Calculated properties

Task: estimate the r2SCAN+DMFT at 600 K result for monoclinic LaNiO₂ in C2/m, no. 12 (double counting: following, bands: r2scan, kelvin: 600).
Answer: DMFT fractional weight of one magnetic ion species in the states at the poorer gap edge 71 %

Q: What does r2SCAN+DMFT at 600 K give for MgVSe2 in Pmma (double counting: following, bands: r2scan, kelvin: 600)?
A: The DMFT fractional weight of one magnetic ion species in the states at the poorer gap edge is 85 %.

Task: estimate the r2SCAN+DMFT at 600 K result for monoclinic MnF₃ in C2/c, no. 15 (double counting: following, bands: r2scan, kelvin: 600).
Answer: DMFT fractional weight of one magnetic ion species in the states at the poorer gap edge 84 %

Q: What does r2SCAN+DMFT at 600 K give for orthorhombic Mo₂O₃ in Pbcn, no. 60 (double counting: following, bands: r2scan, kelvin: 600)?
A: The DMFT fractional weight of one magnetic ion species in the states at the poorer gap edge is 87 %.

Task: estimate the PBEsol+DMFT at 600 K result for cubic Gd₂Ru₂O₇ in Fd3̄m, no. 227 (double counting: following, bands: pbesol, kelvin: 600).
Answer: DMFT fractional weight of one magnetic ion species in the states at the poorer gap edge 0.00 %

Q: What does r2SCAN+DMFT at 600 K give for NiAl3O5 in P2/m (double counting: following, bands: r2scan, kelvin: 600)?
A: The DMFT fractional weight of one magnetic ion species in the states at the poorer gap edge is 0.00 %.

Task: estimate the r2SCAN+DMFT at 600 K result for AlVO3 in R-3 (double counting: following, bands: r2scan, kelvin: 600).
Answer: DMFT fractional weight of one magnetic ion species in the states at the poorer gap edge 88 %

Task: estimate the PBEsol+DMFT at 600 K result for Fe2O3 in C2/m (double counting: following, bands: pbesol, kelvin: 600).
Answer: DMFT fractional weight of one magnetic ion species in the states at the poorer gap edge 41 %

Task: estimate the r2SCAN+DMFT at 600 K result for VSiO3 in R-3 (double counting: following, bands: r2scan, kelvin: 600).
Answer: DMFT fractional weight of one magnetic ion species in the states at the poorer gap edge 93 %

Q: What does r2SCAN+DMFT at 600 K give for orthorhombic Ti₂O₃ in Immm, no. 71 (double counting: following, bands: r2scan, kelvin: 600)?
A: The DMFT fractional weight of one magnetic ion species in the states at the poorer gap edge is 0.00 %.

Q: What does r2SCAN+DMFT at 600 K give for orthorhombic V₂SiO₄ in Imma, no. 74 (double counting: following, bands: r2scan, kelvin: 600)?
A: The DMFT fractional weight of one magnetic ion species in the states at the poorer gap edge is 91 %.

Task: estimate the PBEsol+DMFT at 600 K result for tetragonal FeO in I4̄m2, no. 119 (double counting: following, bands: pbesol, kelvin: 600).
Answer: DMFT fractional weight of one magnetic ion species in the states at the poorer gap edge 0.00 %